First-principles data

Na2Li2MoO4 (space group C2/m, no. 12)
functional: optB88-vdW
density of states within about 0.2 eV of the Fermi level: 0.361 states/eV per atom
spin polarisation near the Fermi level: 97.93 %
largest spin moment on one atom: 1.551 μB

Hf2ZrCo (space group Cmc2_1, no. 36), -0.8% strain applied along the [100] axis
functional: r2SCAN+rVV10
density of states within about 0.2 eV of the Fermi level: 1.168 states/eV per atom

1T-NbTe2 (space group P-3m1)
functional: rev-vdW-DF2
density of states within about 0.2 eV of the Fermi level: 0.690 states/eV per atom
mean Fermi velocity: 4.292 10⁵ m/s

CuCo5 (space group Cmmm, no. 65)
functional: MVS
density of states within about 0.2 eV of the Fermi level: 0.847 states/eV per atom
spin polarisation near the Fermi level: -71.22 %
largest spin moment on one atom: 1.981 μB

VMn4Mo5 (space group P4/mmm, no. 123)
functional: LDA
density of states within about 0.2 eV of the Fermi level: 1.330 states/eV per atom

Mn2C (space group I4/mcm, no. 140)
functional: MS1
density of states within about 0.2 eV of the Fermi level: 0.801 states/eV per atom
spin polarisation near the Fermi level: 18.19 %
largest spin moment on one atom: 1.203 μB

W (space group Im-3m), -0.5% uniaxial strain along [110]
functional: TM
density of states within about 0.2 eV of the Fermi level: 0.421 states/eV per atom
mean Fermi velocity: 8.022 10⁵ m/s
energy relative to the unstrained cell: 0.627 meV/atom
uniaxial stress, positive in tension: -2.355 GPa

SrCaCd2O4 (space group I4/mmm, no. 139)
functional: AM05
density of states within about 0.2 eV of the Fermi level: 0.091 states/eV per atom

TaRhCu2Ni2 (space group Imm2, no. 44)
functional: r2SCAN
density of states within about 0.2 eV of the Fermi level: 0.636 states/eV per atom
shear modulus (Hill average): 105.1 GPa
Young's modulus (Hill average): 274.6 GPa
Poisson's ratio (Hill average): 0.306
longitudinal speed of sound in a polycrystal: 5.608 km/s
transverse speed of sound in a polycrystal: 2.966 km/s

In2S (space group C2/m, no. 12)
functional: r2SCAN
remark: doubtful
density of states within about 0.2 eV of the Fermi level: 0.207 states/eV per atom

Al3Cu4 (space group I4/mmm), on the lattice of Ti3Cu4
functional: PBEsol
density of states within about 0.2 eV of the Fermi level: 0.190 states/eV per atom

HfTi2Cr2N5 (space group R3m), +1.6% biaxial strain in the (0001) plane
functional: HSE06
density of states within about 0.2 eV of the Fermi level: 0.159 states/eV per atom
spin polarisation near the Fermi level: -17.86 %
largest spin moment on one atom: 2.605 μB
energy relative to the unstrained cell: 8.989 meV/atom
mean in-plane stress, positive in tension: 9.075 GPa